the aqueous cleavage of the Si-H bond of SiH(OH)2-H by OH⁻ (3 further explicit waters, etchant at 1 mol/L, associative path) was studied in B3LYP-D4/C-PCM (remark: this method missed its lab check), where its rise in G at 25 °C evaluated between the same two points as the ωB97M-V barrier equals 58.6 kJ/mol. Within B3LYP-D4/C-PCM, the aqueous cleavage of the Si-N bond of Si(CH3)3-NHSiH3 (a cluster model of SiCN) by two HF (3 further explicit waters, etchant at 1 mol/L, its parts already together, associative path) (remark: this method missed its lab check; ωB97M-V's Si-N barriers are far below those from measured etch rates) is found to have a rise in G at 25 °C evaluated between the same two points as the ωB97M-V barrier of 42.3 kJ/mol. the Si–O scission in SiF₃–OAl(OH)₃⁻ by HF in aqueous solution (cluster model for Al-bearing silicate) (3 additional explicit water molecules, 1 M etchant, associative mechanism) was studied in B3LYP-D4/C-PCM (remark: this method missed its lab check; the metal has fewer neighbors than in many solids, so may react far more easily than its film; the metal may hold too few waters; forms with a further bridge, which can be much lower, were left out), where its rise in G at 25 °C evaluated between the same two points as the ωB97M-V barrier equals 32.1 kJ/mol. Within B3LYP-D4/C-PCM, the aqueous-phase hydrolysis of the Hf-O linkage by H₃O⁺ in the HfF₃-OHf(OH)₃ cluster representing HfO₂ (3 additional explicit water molecules, 1 M etchant, hydrolysis) (remark: this method missed its lab check; the metal has fewer neighbors than in many solids, so may react far more easily than its film; the metal may hold too few waters; ωB97M-V's barriers on metals are below measured ones; forms with a further bridge, which can be much lower, were left out) is found to have a rise in G at 25 °C evaluated between the same two points as the ωB97M-V barrier of 60.8 kJ/mol. Within B3LYP-D4/C-PCM, the Si(OH)₃-NH₂ + H₃PO₄ reaction in water (Si–N bond breaking, silicon nitride cluster model) (6 additional explicit water molecules, 1 M etchant, associative mechanism) (remark: this method missed its lab check; ωB97M-V's Si-N barriers are far below those from measured etch rates) is found to have a rise in G at 25 °C evaluated between the same two points as the ωB97M-V barrier of 16.1 kJ/mol. the aqueous cleavage of the Si-O bond of SiF-O at a corner of the cube Si8O12, whose other corners bear H (a cluster model of SiO2) by water (neat H₂O, associative path, 3 added explicit H₂O) was studied in B3LYP-D4/C-PCM (remark: this method missed its lab check), where its rise in G at 25 °C evaluated between the same two points as the ωB97M-V barrier equals 66.8 kJ/mol. aqueous Si–N cleavage in a silicon nitride cluster model (ring Si(NH₂)₂NH(SiH₂NH)₃, site Si(NH₂)₂-NH, etching species HF₂⁻) (3 additional explicit water molecules, 1 M etchant, associative mechanism) was studied in B3LYP-D4/C-PCM (remark: this method missed its lab check; probably overstates the barrier, as another protonated group would leave first; ωB97M-V's Si-N barriers are far below those from measured etch rates), where its rise in G at 25 °C evaluated between the same two points as the ωB97M-V barrier equals 53.5 kJ/mol. Within B3LYP-D4/C-PCM, the splitting in aqueous solution, by the F⁻ anion with the NH₄⁺ cation, of the Si–N bond in the Si(NHSiH₃)(NH₂)₂-NHSiH₃ cluster used to model silicon nitride (associative mechanism, 3 additional explicit waters, preformed etchant complex at 1 mol/L) (remark: this method missed its lab check; probably overstates the barrier, as another protonated group would leave first; ωB97M-V's Si-N barriers are far below those from measured etch rates) is found to have a rise in G at 25 °C evaluated between the same two points as the ωB97M-V barrier of 51.6 kJ/mol. H₂O₂-mediated Ti–O bond scission in the TiO₂ model cluster Ti(OH)F₂-OTi(OH)₃ in water without cleavage of the etchant's O–O bond (3 added explicit waters, c(etchant) = 1 mol/L, via initial addition of the new group to the metal) was studied in B3LYP-D4/C-PCM (remark: this method missed its lab check; the metal has fewer neighbors than in many solids, so may react far more easily than its film; the metal may hold too few waters; ωB97M-V's barriers on metals are below measured ones; forms with a further bridge, which can be much lower, were left out), where its rise in G at 25 °C evaluated between the same two points as the ωB97M-V barrier equals 44.5 kJ/mol. Within B3LYP-D4/C-PCM, the reaction SiH₂(SiH₃)-SiH₃ + OH⁻ (Si-Si cleavage, aqueous, Si cluster model) (6 additional explicit water molecules, 1 M etchant, associative mechanism) (remark: this method missed its lab check) is found to have a rise in G at 25 °C evaluated between the same two points as the ωB97M-V barrier of 80.0 kJ/mol. Within B3LYP-D4/C-PCM, the attack of HF₂⁻ on SiF₃-OHf(OH)₃ (a cluster representing hafnium silicate) that breaks the Si–O bond in water (3 additional explicit water molecules, 1 M etchant, associative mechanism) (remark: this method missed its lab check; the metal has fewer neighbors than in many solids, so may react far more easily than its film; the metal may hold too few waters; forms with a further bridge, which can be much lower, were left out) is found to have a rise in G at 25 °C evaluated between the same two points as the ωB97M-V barrier of 56.6 kJ/mol. the aqueous cleavage of the In-O bond of In(OH)2(H2O)-OIn(OH)2(H2O) (a cluster model of In2O3) by H3PO4 (3 further explicit waters, etchant at 1 mol/L, a path on which the metal first binds the new group) was studied in B3LYP-D4/C-PCM (remark: this method missed its lab check; the metal has fewer neighbors than in many solids, so may react far more easily than its film; the metal may hold too few waters; ωB97M-V's barriers on metals are below measured ones; forms with a further bridge, which can be much lower, were left out), where its rise in G at 25 °C evaluated between the same two points as the ωB97M-V barrier equals 52.9 kJ/mol. the breaking of the Si-N bond by HF₂⁻(aq) in SiN_x modeled as the cluster Si(NH₂)₃-NH₂ (+1 explicit H2O, [etchant] = 1 M, associative route) was studied in B3LYP-D4/C-PCM (remark: this method missed its lab check; with so few waters the barrier may be far off; ωB97M-V's Si-N barriers are far below those from measured etch rates), where its rise in G at 25 °C evaluated between the same two points as the ωB97M-V barrier equals 60.7 kJ/mol. the aqueous cleavage of the Si-Si bond of SiF3-SiH2CH3 (a cluster model of carbon-doped silicon) by HF (3 additional explicit water molecules, 1 M etchant, associative mechanism) was studied in B3LYP-D4/C-PCM (remark: this method missed its lab check), where its rise in G at 25 °C evaluated between the same two points as the ωB97M-V barrier equals 139.4 kJ/mol. Within B3LYP-D4/C-PCM, the aqueous cleavage of the Si-Si bond of SiH2(SiH3)-SiH3 (a cluster model of silicon) by water (6 further explicit waters, in pure water, direct path with no adduct) (remark: this method missed its lab check) is found to have a rise in G at 25 °C evaluated between the same two points as the ωB97M-V barrier of 140.3 kJ/mol. the aqueous oxidation of the Si-H bond of Si(SiH₃)₂(OH)-H (a cluster model of silicon) by H₂O₂ with HF (multi-step oxidation pathway, 3 extra explicit waters, 1 mol L⁻¹ pre-associated etchant) was studied in B3LYP-D4/C-PCM (remark: this method missed its lab check), where its rise in G at 25 °C evaluated between the same two points as the ωB97M-V barrier equals 99.1 kJ/mol. Within B3LYP-D4/C-PCM, the aqueous cleavage of the In-O bond of In(OH)2(H2O)-OSn(OH)3 (a cluster model of an oxide of In, Ga, Zn or Sn, such as IGZO or ITO) by water (+3 explicit H2O, pure H2O, hydrolysis) (remark: this method missed its lab check; the metal has fewer neighbors than in many solids, so may react far more easily than its film; the metal may hold too few waters; ωB97M-V's barriers on metals are below measured ones; forms with a further bridge, which can be much lower, were left out) is found to have a rise in G at 25 °C evaluated between the same two points as the ωB97M-V barrier of 44.1 kJ/mol. Within B3LYP-D4/C-PCM, Ge-N bond breaking by aqueous HF etchant on surface-oxidized Ge nitride (surface cluster model GeF₃-NHGe(OH)₃) (3 additional explicit water molecules, 1 M etchant, associative mechanism) (remark: this method missed its lab check) is found to have a rise in G at 25 °C evaluated between the same two points as the ωB97M-V barrier of 54.3 kJ/mol. Si–N bond cleavage in Si(NH₂)(OH)₂-NH₂ (a silicon nitride cluster model) by HF₂⁻ with NH₄⁺ in aqueous solution (associative mechanism, 3 additional explicit waters, preformed etchant complex at 1 mol/L) was studied in B3LYP-D4/C-PCM (remark: this method missed its lab check; ωB97M-V's Si-N barriers are far below those from measured etch rates), where its rise in G at 25 °C evaluated between the same two points as the ωB97M-V barrier equals 17.8 kJ/mol. Within B3LYP-D4/C-PCM, Si–Si bond breaking by F⁻ attack on SiF₃-SiH₂SiH₃ in water (cluster model for Si) (3 additional explicit water molecules, 1 M etchant, associative mechanism) (remark: this method missed its lab check) is found to have a rise in G at 25 °C evaluated between the same two points as the ωB97M-V barrier of 88.1 kJ/mol. H₃O⁺-mediated Si–N hydrolysis in the SiN_x cluster model Si(NH₂)₂(OH)-NHSiH₃ in aqueous acid (4 additional explicit water molecules, 1 M etchant, associative mechanism) was studied in B3LYP-D4/C-PCM (remark: this method missed its lab check; probably overstates the barrier, as another protonated group would leave first; ωB97M-V's Si-N barriers are far below those from measured etch rates), where its rise in G at 25 °C evaluated between the same two points as the ωB97M-V barrier equals 70.2 kJ/mol. the oxidation of SiH₃-H at the Si-H bond by aqueous H₂O₂ in the presence of HF (extra explicit H2O: 3, etchant: 1 M and preassociated, oxidation: single-step) was studied in B3LYP-D4/C-PCM (remark: this method missed its lab check), where its rise in G at 25 °C evaluated between the same two points as the ωB97M-V barrier equals 130.5 kJ/mol. the aqueous cleavage of the Si-Si bond of SiH(OSiH3)2-SiH3 (a cluster model of silicon's native oxide) by F⁻ with NH4⁺ (associative mechanism, 3 additional explicit waters, preformed etchant complex at 1 mol/L) was studied in B3LYP-D4/C-PCM (remark: this method missed its lab check; B3LYP-D4 and ωB97M-V disagree, so the saddle may be misplaced), where its rise in G at 25 °C evaluated between the same two points as the ωB97M-V barrier equals 87.0 kJ/mol. Within B3LYP-D4/C-PCM, the aqueous cleavage of the Si-Si bond of Si(OH)-Si at a corner of a ten-atom cage cut from silicon and capped with H, as on a (111) face (a cluster model of silicon) by HF with H3O⁺ (associative mechanism, 3 additional explicit waters, preformed etchant complex at 1 mol/L) (remark: this method missed its lab check; a lower path may exist) is found to have a rise in G at 25 °C evaluated between the same two points as the ωB97M-V barrier of 126.9 kJ/mol. aqueous Zr-O scission with H₃PO₄ as the etching species (Zr(OH)₃-OZr(OH)₃ cluster for ZrO₂) (6 added explicit waters, c(etchant) = 1 mol/L, via initial addition of the new group to the metal) was studied in B3LYP-D4/C-PCM (remark: this method missed its lab check; the metal has fewer neighbors than in many solids, so may react far more easily than its film; the metal may hold too few waters; ωB97M-V's barriers on metals are below measured ones; forms with a further bridge, which can be much lower, were left out), where its rise in G at 25 °C evaluated between the same two points as the ωB97M-V barrier equals 45.2 kJ/mol. Within B3LYP-D4/C-PCM, the combined attack of HF and H₃O⁺ on a ScCl₂(H₂O)-OSc(OH)₂(H₂O) cluster representing Sc₂O₃ with Sc–O bond rupture in aqueous medium (extra explicit H2O: 3, etchant: 1 mol/L, preassociated, pathway: metal binds incoming ligand first) (remark: this method missed its lab check; the metal has fewer neighbors than in many solids, so may react far more easily than its film; the metal may hold too few waters; ωB97M-V's barriers on metals are below measured ones; forms with a further bridge, which can be much lower, were left out) is found to have a rise in G at 25 °C evaluated between the same two points as the ωB97M-V barrier of 48.7 kJ/mol. Within B3LYP-D4/C-PCM, aqueous-phase Al–O bond breaking by the OH⁻ anion in aluminum silicate modeled by the Al(OH)₂(H₂O)-OSi(OH)₃ cluster (3 additional explicit water molecules, 1 M etchant, hydrolysis) (remark: this method missed its lab check; the metal has fewer neighbors than in many solids, so may react far more easily than its film; the metal may hold too few waters; ωB97M-V's barriers on metals are below measured ones; forms with a further bridge, which can be much lower, were left out) is found to have a rise in G at 25 °C evaluated between the same two points as the ωB97M-V barrier of 61.5 kJ/mol. the cleavage of the Zn–O bond of the Zn(OH)(H₂O)₂–OIn(OH)₂(H₂O) cluster by HF in aqueous solution (model of In, Ga, Zn or Sn oxide, e.g. IGZO or ITO) (3 added explicit waters, c(etchant) = 1 mol/L, via initial addition of the new group to the metal) was studied in B3LYP-D4/C-PCM (remark: this method missed its lab check; the metal has fewer neighbors than in many solids, so may react far more easily than its film; the metal may hold too few waters; ωB97M-V's barriers on metals are below measured ones; forms with a further bridge, which can be much lower, were left out), where its rise in G at 25 °C evaluated between the same two points as the ωB97M-V barrier equals 43.6 kJ/mol. Si–Si bond oxidation in SiF₃-SiH₂OH (Si cluster model) by aqueous HO₂⁻ (3 more waters included explicitly, 1 mol dm⁻³ etchant, oxidation proceeds stepwise) was studied in B3LYP-D4/C-PCM (remark: this method missed its lab check), where its rise in G at 25 °C evaluated between the same two points as the ωB97M-V barrier equals 50.8 kJ/mol. the TiF₃-NHTi(OH)₃ + H₃O⁺ acid hydrolysis reaction (aq, Ti–N cleavage, cluster model of oxidized Ti nitride surface) (3 additional explicit water molecules, 1 M etchant, hydrolysis) was studied in B3LYP-D4/C-PCM (remark: this method missed its lab check; the metal has fewer neighbors than in many solids, so may react far more easily than its film; the metal may hold too few waters; ωB97M-V's barriers on metals are below measured ones; forms with a further bridge, which can be much lower, were left out), where its rise in G at 25 °C evaluated between the same two points as the ωB97M-V barrier equals 31.0 kJ/mol. Si-O scission by H₃PO₄(aq) in SiF₃-OHf(OH)₃ (Hf silicate cluster) (3 additional explicit water molecules, 1 M etchant, associative mechanism) was studied in B3LYP-D4/C-PCM (remark: this method missed its lab check; the metal has fewer neighbors than in many solids, so may react far more easily than its film; the metal may hold too few waters; forms with a further bridge, which can be much lower, were left out), where its rise in G at 25 °C evaluated between the same two points as the ωB97M-V barrier equals 48.8 kJ/mol. the hydrolysis of the Si–O bond of Si(CH₃)(OH)₂-OH (a low-k organosilicate cluster model) in aqueous solution (neat H₂O, associative path, 3 added explicit H₂O) was studied in B3LYP-D4/C-PCM (remark: this method missed its lab check), where its rise in G at 25 °C evaluated between the same two points as the ωB97M-V barrier equals 117.3 kJ/mol.